Computed values

| Compound | Symmetry | System | Functional | Remark | E_form [eV] |
|---|---|---|---|---|---|
| Pb2SeTe | Pmmn | neutral Te vacancy, 32-atom cell, from the pure elements | hybrid DFT (HSE06) | doubtful: it includes the strain energy of another functional's geometry | 2.2 |
| HfSr₂Te₄ | Pbam | neutral tellurium vacancy (5-fold site), 28-site supercell, all Δμ = 0 relative to the elemental phases | vdW-DF2 | doubtful: it includes the strain energy of another functional's geometry | 2.9 |
| uranium antimonide | Fm3̄m | neutral antimony self-interstitial, 32-atom supercell, Sb-rich conditions | SevenNet-l3i5 (machine-learned potential) | - | 2.7 |
| Sn₂Ge₃SiN₈ | Imm2 | neutral silicon antisite on the germanium site (4-fold site), 28-site supercell, all Δμ = 0 relative to the elemental phases | MACE-MPA-0 (machine-learned potential) | - | -1.9 |
| Zr3InC | Pm-3m | neutral B interstitial, 40-atom cell, from the pure elements | DFT (LDA) | doubtful: it includes the strain energy of another functional's geometry | 0.1 |
| AlBN₂ | R3m | neutral aluminum vacancy, 64-site supercell, all Δμ = 0 relative to the elemental phases | DFT (r2SCAN) | - | 7.6 |
| potassium hexachloromanganate(II) | Im3̄m | neutral manganese vacancy, 44-site supercell, all Δμ = 0 relative to the elemental phases | MACE-MPA-0 (machine-learned potential) | - | 2.2 |
| Sn₂BaGe₂ | I4/mmm | neutral barium vacancy, 25-site supercell, all Δμ = 0 relative to the elemental phases | DFT (PBEsol) | - | 2.8 |
| Ba2TiRuO6 | I4/mmm | neutral O vacancy, 30-atom cell, from the pure elements | BLYP | doubtful: it includes the strain energy of another functional's geometry | 4.0 |
| SnGe₇SeTe₇ | P1 | neutral germanium vacancy (site 4 of 7), 32-site supercell, all Δμ = 0 relative to the elemental phases | DFT (r2SCAN) | doubtful: it includes the strain energy of another functional's geometry | -0.1 |
| BaPd4B | Pnma | neutral Ba vacancy, 24-atom cell, from the pure elements | AM05 | doubtful: it includes the strain energy of another functional's geometry | 4.2 |
| VGaMn₃Se₈ | R3m | neutral selenium vacancy (next to 3 Mn), 26-site supercell, all Δμ = 0 relative to the elemental phases | DFT (PBEsol) | doubtful | 2.0 |
| BiAlLa₆ | P4/mmm | neutral lanthanum vacancy (next to 4 Bi and 8 La), 32-site supercell, all Δμ = 0 relative to the elemental phases | MS-B86bl | doubtful: it includes the strain energy of another functional's geometry | 1.2 |
| Hf₅C₃Sn₂ | C2/m | neutral hafnium vacancy (site 3 of 3), 30-site supercell, all Δμ = 0 relative to the elemental phases | DFT (PBEsol) | - | 5.0 |
| MgCaSr₁₄ | P4/mmm | neutral interstitial hydrogen atom, 32-site supercell, all Δμ = 0 relative to the elemental phases | DFT (r2SCAN) | - | -0.9 |
| Ni₄Ti₃Ge₂Si₂ | C2/m | neutral interstitial hydrogen atom, 33-site supercell, all Δμ = 0 relative to the elemental phases | DFT (r2SCAN) | - | 0.9 |